| crystal | symmetry | functional | result |
|---|---|---|---|
| PbMo2O5(SeO3)2 | P-1 | r2SCAN+rVV10 | depth of the self-trapped hole's level 1.07 eV; hole self-trapping energy 0.39 eV |
| CsMgAlH6 | Imma | r²SCAN | depth of the self-trapped hole's level 1.35 eV; hole self-trapping energy 0.12 eV |
| SeO2 | P42/mbc | r2SCAN+rVV10 | depth of the self-trapped hole's level 1.45 eV; hole self-trapping energy 0.37 eV |
| DyICl2 | C2/m | r2SCAN+rVV10 | depth of the self-trapped hole's level 1.76 eV; hole self-trapping energy 0.74 eV; hole hopping barrier 0.29 eV |